Compound & Case & Theory & Remark & log10 of the site-normalized net reaction rate in s⁻¹ at 250 °C, with competing channels neglected & log10 of the site-normalized net reaction rate in s⁻¹ at 400 °C, with competing channels neglected & log10 of the site-normalized net reaction rate in s⁻¹ at 550 °C, with competing channels neglected \\
\hline
a-SiO₂ with a surface OH coverage of 4.1 per nm² & reaction O-H* + MoO2Cl2 → O-MoO2Cl* + HCl at a full inhibitor layer of butanoic acid (bound by nPrCOOH + OH* → C4H7O2* + H2O; 3.4 per nm²), 1.45 nm² surface unit cell, gas-phase pressure of 10 Pa & transition-state theory on HSE06-D3(BJ)//r2SCAN+rVV10 & not checked against measurements; an unconfirmed saddle; one patch of a glass that a learned potential made; the separated products may be too high; the slab has a lower form; with estimated vibrations & -9.1 & -7.3 & -6.1 \\